formula, system, functional, remark, isotropic N-14 hyperfine coupling of the atom with the most spin (charge state +4) [MHz]
an O vacancy with added NH near the interface of amorphous SiO2 on amorphous InGaZnO4, 1.3 Å into the amorphous InGaZnO4 from interface 1, HSE, one site in one model; the passivant doesn't stay bonded at the defect; this method missed its lab check, 26.6